Compound, Space group, Case, Method, Remark, Result
cubic Rb₃Bi (110), "Fm3̄m, cubic", film thickness 15.8 Å, PBEsol+D3(BJ), -, density of states within about 0.2 eV of the Fermi energy 0.796 states/eV per atom
FeAs₄ (001), "C2/m, monoclinic", film thickness 9.3 Å, DFT-HSE06, -, density of states within about 0.2 eV of the Fermi energy 0.333 states/eV per atom
BaCoGe, "P4/nmm, tetragonal", -, DFT-r2SCAN, -, density of states within about 0.2 eV of the Fermi energy 0.548 states/eV per atom; spin polarization near the Fermi level -34.11 %; maximum site-projected spin moment 0.054 μB
FeGe2, -, "(100) film, about 9 Å thick", HISS, -, density of states within about 0.2 eV of the Fermi energy 0.317 states/eV per atom; spin polarization near the Fermi level 7.77 %; maximum site-projected spin moment 2.703 μB
Sm₂BiO₂, "I4/mmm, tetragonal", -, DFT-PBEsol, -, density of states within about 0.2 eV of the Fermi energy 3.378 states/eV per atom; spin polarization near the Fermi level 96.11 %; maximum site-projected spin moment 5.053 μB
PtPdTe4, C2/m, "(110) surface, 7.9 Å film", r2SCAN+D3(BJ), -, density of states within about 0.2 eV of the Fermi energy 0.367 states/eV per atom
TiCo₆Al₅ (010), "Cmmm, orthorhombic", film thickness 18.1 Å, DFT-r2SCAN, -, density of states within about 0.2 eV of the Fermi energy 0.536 states/eV per atom
BaAu2GaSi, P4/nmm, -, WC, -, density of states within about 0.2 eV of the Fermi energy 0.451 states/eV per atom
PtAu₄Ag (110), "Cmc2₁, orthorhombic", film thickness 8.4 Å, DFT-r2SCAN, doubtful, density of states within about 0.2 eV of the Fermi energy 0.432 states/eV per atom
UPTe (100), "I4/mmm, tetragonal", film thickness 4.0 Å, DFT-HSE06, -, density of states within about 0.2 eV of the Fermi energy 0.199 states/eV per atom; spin polarization near the Fermi level 66.90 %; maximum site-projected spin moment 2.219 μB
ZrIrCuAl, "F4̄3m, cubic", -, DFT-r2SCAN, -, density of states within about 0.2 eV of the Fermi energy 0.671 states/eV per atom; ⟨vF⟩ 3.660 10⁵ m/s
Hf₂PSe₂, "R3̄m, rhombohedral", "freestanding sheet, 3-layer slab", DFT-r2SCAN, -, density of states within about 0.2 eV of the Fermi energy 0.294 states/eV per atom
MgIn₈, -, "slab cut parallel to the (001) plane, t ≈ 10 Å, outermost In atoms replaced with Ga", DFT-HSE06, doubtful, density of states within about 0.2 eV of the Fermi energy 0.239 states/eV per atom
BaAg₂Bi₂ (100), "P4/nmm, tetragonal", film thickness 9.9 Å, optB88-vdW, -, density of states within about 0.2 eV of the Fermi energy 0.473 states/eV per atom
TiRuSi (100), "Pnma, orthorhombic", film thickness 12.1 Å, DFT (LDA), -, density of states within about 0.2 eV of the Fermi energy 0.788 states/eV per atom
Sc2AuGa3, P3m1, "(11-20) surface, 8.6 Å film", r2SCAN+SOC, -, density of states within about 0.2 eV of the Fermi energy 0.591 states/eV per atom
Ca₃Pd₂Au (010), "Cmmm, orthorhombic", film thickness 22.2 Å, DFT-HSE06, -, density of states within about 0.2 eV of the Fermi energy 0.306 states/eV per atom
Ti3Zn2Ga, P4/mmm, "(110) surface, 7.9 Å film", DFT (LDA), -, density of states within about 0.2 eV of the Fermi energy 1.239 states/eV per atom
NbPd, -, "slab cut parallel to the (101) plane, ~9 Å thick ({111} of the parent cubic lattice)", PBEsol+SOC, -, density of states within about 0.2 eV of the Fermi energy 0.995 states/eV per atom
Ta₃Pd (100), "Cmmm, orthorhombic", film thickness 6.9 Å, DFT-PBEsol, -, density of states within about 0.2 eV of the Fermi energy 1.223 states/eV per atom
Ti₃TaGa₂C₂ (112̄0), "P3m1, trigonal", film thickness 6.1 Å, DFT-r2SCAN, -, density of states within about 0.2 eV of the Fermi energy 0.586 states/eV per atom
Cs₂IrCl₄Br₂ (100), "I4/mmm, tetragonal", film thickness 11.1 Å, DFT-PBEsol, -, density of states within about 0.2 eV of the Fermi energy 0.832 states/eV per atom; spin polarization near the Fermi level -75.36 %; maximum site-projected spin moment 0.569 μB
La₂In (010), "Pnma, orthorhombic", film thickness 8.3 Å, DFT-r2SCAN, -, density of states within about 0.2 eV of the Fermi energy 1.379 states/eV per atom
Pt2AgGa2, P4/mbm, "(100) surface, 11.1 Å film", DFT-PBEsol, -, density of states within about 0.2 eV of the Fermi energy 0.294 states/eV per atom
Au₃Al₂, "R3̄m, rhombohedral", -, DFT-r2SCAN, -, density of states within about 0.2 eV of the Fermi energy 0.299 states/eV per atom
Fe₄Ni₅ (010), "Immm, orthorhombic", film thickness 17.6 Å, DFT-PBEsol, -, density of states within about 0.2 eV of the Fermi energy 0.981 states/eV per atom; spin polarization near the Fermi level -66.68 %; maximum site-projected spin moment 2.892 μB
MnCu₂Ga, "Fm3̄m, cubic", -, BEEF-vdW, -, density of states within about 0.2 eV of the Fermi energy 0.323 states/eV per atom; ⟨vF⟩ 7.559 10⁵ m/s; spin polarization near the Fermi level -0.47 %; maximum site-projected spin moment 3.438 μB
V₂MoSe₆, "C2/m, monoclinic", "freestanding sheet, layer count 1", r2SCAN+D3(BJ), "doubtful: the average over energy may be far from the value at the Fermi level itself, and can even change the other way", density of states within about 0.2 eV of the Fermi energy 0.298 states/eV per atom
Ti5In, P-62m, "(10-10) surface, 4.4 Å film", DFT-r2SCAN, -, density of states within about 0.2 eV of the Fermi energy 2.373 states/eV per atom
YPo, "Fm3̄m, cubic", -, TM, -, density of states within about 0.2 eV of the Fermi energy 0.671 states/eV per atom; ⟨vF⟩ 6.935 10⁵ m/s
Zr₃Au (110), "P4/mmm, tetragonal", film thickness 9.0 Å, r2SCAN+SOC, -, density of states within about 0.2 eV of the Fermi energy 1.251 states/eV per atom
PtPd₅GeSi₂ (010), "Amm2, orthorhombic", film thickness 5.6 Å, r2SCAN+SOC, -, density of states within about 0.2 eV of the Fermi energy 0.256 states/eV per atom